| formula | space group | functional | remark | result |
|---|---|---|---|---|
| PbBaBr₄ | P4/mmm | HSE06 hybrid DFT | - | computed smallest direct gap 3.75 eV; computed fundamental gap including spin–orbit effects 3.10 eV; computed smallest direct gap including spin–orbit coupling (SOC) 3.16 eV |
| CeHCl₅ | C2/c | r2SCAN+rVV10 | - | computed smallest direct gap 1.66 eV |
| NpYb₆O₁₂ | R3̄ | HSE06 hybrid DFT | - | computed smallest direct gap 3.66 eV |
| HfKS₂F | P2₁/m | HSE06 hybrid DFT | - | computed smallest direct gap 2.75 eV; computed fundamental gap including spin–orbit effects 2.73 eV; computed smallest direct gap including spin–orbit coupling (SOC) 2.73 eV |
| Sr2AgMoO6 | P21/c | HSE06 hybrid DFT | - | computed smallest direct gap 1.46 eV |
| half-Heusler TiRhSb | F-43m | GW (G0W0@r2SCAN) | - | computed smallest direct gap 1.93 eV; quasi-particle pole strength at the valence band top 0.71; Z factor at the conduction band edge 0.68; computed fundamental gap including spin–orbit effects 1.09 eV; computed smallest direct gap including spin–orbit coupling (SOC) 1.91 eV |
| VSrAsO₆ | P3̄1c | HSE06 hybrid DFT | - | computed smallest direct gap 3.19 eV; computed fundamental gap including spin–orbit effects 3.15 eV |
| Sr2LuBiO6 | P21/c | HSE06 hybrid DFT | - | computed smallest direct gap 3.89 eV; computed fundamental gap including spin–orbit effects 3.59 eV; computed smallest direct gap including spin–orbit coupling (SOC) 3.89 eV |
| In₅HgBr₆ | C2/m | HSE06 hybrid DFT | - | computed smallest direct gap 0.66 eV; computed fundamental gap including spin–orbit effects 0.57 eV |
| Ho₄B₆O₁₅ | C2/c | HSE06 hybrid DFT | 4f levels left out | computed smallest direct gap 7.44 eV |
| CdMg₄S₅ | I4̄m2 | HSE06 hybrid DFT | - | computed smallest direct gap 3.74 eV; computed fundamental gap including spin–orbit effects 3.72 eV |
| Sr₃GeP₄ | Pnma | HSE06 hybrid DFT | - | computed smallest direct gap 1.35 eV; computed fundamental gap including spin–orbit effects 1.32 eV |
| BNH₂Br₂ | Cmc2₁ | HSE06 hybrid DFT | - | computed smallest direct gap 6.08 eV; computed fundamental gap including spin–orbit effects 6.05 eV |
| GaCuLa₂Se₅ | Cmc2₁ | HSE06 hybrid DFT | - | computed smallest direct gap 1.40 eV; computed fundamental gap including spin–orbit effects 1.34 eV |
| FeAl(BO3)2 | R-3 | GW (G0W0@r2SCAN) | - | computed smallest direct gap 4.07 eV; computed fundamental gap including spin–orbit effects 4.06 eV; quasi-particle pole strength at the valence band top 0.73; Z factor at the conduction band edge 0.64 |
| In₂BiKCl₆ | R3 | HSE06 hybrid DFT | - | computed smallest direct gap 3.47 eV; computed fundamental gap including spin–orbit effects 2.86 eV; computed smallest direct gap including spin–orbit coupling (SOC) 2.86 eV |